First-principles data

At the r2SCAN+rVV10 level, NaAgIn2Se4 (P2/m) shows a lattice thermal conductivity along a at 300 K by the Boltzmann equation in r2SCAN of 0.85 W/(m K), a lattice thermal conductivity along b at 300 K by the Boltzmann equation in r2SCAN of 1.09 W/(m K), a lattice thermal conductivity along c at 300 K by the Boltzmann equation in r2SCAN of 0.74 W/(m K), a free path beyond which half of the heat is carried at 300 K by the Boltzmann equation in r2SCAN of 1.3 nm, a mean lattice thermal conductivity with one isotope of each element at 300 K by the Boltzmann equation in r2SCAN of 0.88 W/(m K) and a share of the heat-carrying phonons' scattering that is by four-phonon collisions at 300 K by the Boltzmann equation in r2SCAN of 22.8 %.
At the r2SCAN meta-GGA level, FeCa$_6$N$_5$ (C2) (remark: without scattering by spins) shows a lattice thermal conductivity along a at 300 K by the Boltzmann equation in r2SCAN of 2.45 W/(m K), a lattice thermal conductivity along b at 300 K by the Boltzmann equation in r2SCAN of 2.81 W/(m K), a lattice thermal conductivity along c at 300 K by the Boltzmann equation in r2SCAN of 2.79 W/(m K), a mean lattice thermal conductivity with one isotope of each element at 300 K by the Boltzmann equation in r2SCAN of 2.62 W/(m K) and a lattice thermal conductivity in its best direction at 300 K by the Boltzmann equation in r2SCAN of 3.10 W/(m K).
At the r2SCAN meta-GGA level, MgCo2O4 (P2/m) shows a lattice thermal conductivity along a at 300 K by the Boltzmann equation in r2SCAN of 35.98 W/(m K), a lattice thermal conductivity along b at 300 K by the Boltzmann equation in r2SCAN of 48.39 W/(m K), a lattice thermal conductivity along c at 300 K by the Boltzmann equation in r2SCAN of 15.98 W/(m K), a free path beyond which half of the heat is carried at 300 K by the Boltzmann equation in r2SCAN of 39.6 nm, a mean lattice thermal conductivity with one isotope of each element at 300 K by the Boltzmann equation in r2SCAN of 33.10 W/(m K) and a share of the heat-carrying phonons' scattering that is by four-phonon collisions at 300 K by the Boltzmann equation in r2SCAN of 4.1 %.
At the r2SCAN+rVV10 level, CuIn3Se5 (P1) shows a lattice thermal conductivity along a at 300 K by the Boltzmann equation in r2SCAN of 3.06 W/(m K), a lattice thermal conductivity along b at 300 K by the Boltzmann equation in r2SCAN of 3.20 W/(m K), a lattice thermal conductivity along c at 300 K by the Boltzmann equation in r2SCAN of 3.58 W/(m K), a free path beyond which half of the heat is carried at 300 K by the Boltzmann equation in r2SCAN of 79.2 nm, a mean lattice thermal conductivity with one isotope of each element at 300 K by the Boltzmann equation in r2SCAN of 3.28 W/(m K) and a share of the heat-carrying phonons' scattering that is by four-phonon collisions at 300 K by the Boltzmann equation in r2SCAN of 12.0 %.